Computed values

| Compound | Symmetry | Functional | Calculated band gap [eV] |
|---|---|---|---|
| MnLiRbCl₄ | P2₁/m | HSE06 | 5.7 |